Crystal  Space group  Case  Functional  Remark  Result  experimental value
In1 Ir2 Nb2  P4/mbm  -  r²SCAN+D3(BJ)-ATM  -  formation energy -0.48 eV per atom  -
CsKCd2P2  P-3m1  -  TPSS  -  hole mass (harmonic mean over directions) 0.095 m_e  -
Cr4TiSe8  P-3m1  As substituting for Se (4-fold site), 1 in 16  rMS-RPBEl  -  density of states within about 0.4 eV of the Fermi level 0.322 states/eV per atom; spin polarisation near the Fermi level 50.43 %; net spin moment of the cell 22.55 μB; largest spin moment on one atom 3.034 μB  -
Mo1 Se1 Te3 Ti1  C2/m  -  DFT-r2SCAN  -  density of states within about 0.4 eV of the Fermi level 0.587 states/eV per atom  -
Al2 Ga3 N1 P4 (010)  Cm  3.7 Å film  PBEsol+D3(BJ)  -  calculated smallest direct gap 2.356 eV  -
Au2 Ba5 Rh1 (100)  Pbam  9.0 Å film  DFT-HSE06  -  calculated band gap 0.00 eV  -
Al5P4Sb  I-4  (100) surface, 13.3 Å film  SCAN+rVV10  -  calculated band gap 0.73 eV  -
Cd2 In2 O5  R3m  Cd_i^× center, 36-atom cell, from the pure elements  SevenNet-0+D3(BJ) (machine-learned potential)  -  formation energy 1.89 eV  -
forsterite (Mg2SiO4)  Pnma  -  DFT-PBEsol  -  formation energy -2.93 eV per atom  formation enthalpy -2174 kJ/mol, or -3.2189 eV/atom (298 K)
Hf3 S2 Se6 Ta1  P2/m  free-standing 2D crystal, 1 layer  BEEF-vdW  doubtful: it includes the strain energy of another functional's geometry  formation energy -1.18 eV per atom  -
Ga2 Sc3 Zn7  C2/m  -  DFT-PBEsol  -  lowest optical phonon at the zone centre (negative if imaginary) 78.95 cm⁻¹  -
Al4 As5 In2 P1  Cm  S_As center (site 3 of 5), 1 in 15  r²SCAN+rVV10  -  calculated widest gap near the Fermi level 1.583 eV; calculated gap between filled and empty levels 0.000 eV  -